First-principles data

r2SCAN+rVV10 predicts that Ge<sub>0.23</sub>Te<sub>0.29</sub>Se<sub>0.48</sub> glass (remark: a learned potential made the glass; its conductivities tend to be high) has a Cahill-Pohl minimum thermal conductivity at 300 K of 0.23 W/m-K, a high-temperature limit of the Cahill-Pohl minimum thermal conductivity of 0.24 W/m-K, a longitudinal speed of sound of 2.11 km/s and a transverse speed of sound of 1.12 km/s.
r2SCAN+rVV10 predicts that SiCaAlO<sub>x</sub>N<sub>y</sub> glass (Si:Ca:Al = 57:22:21, O:N = 79:21) (remark: a learned potential made the glass) has a mass density (ρ) of 2.77 g/cm³.